First-principles data

According to PBEsol ΔSCF on r²SCAN geometries, interstitial H next to interstitial H in monoclinic ZrO2 (P21/c) (charge 0, atom: Zr with 2 H at 2.06 to 2.11 Å and 7 O at 2.09 to 2.27 Å, 2.1 Å from the defect) (remark: such values missed their lab check, which had only other elements) has a core-level Zr 3d binding-energy shift (relative to the perfect crystal) of -0.03 eV.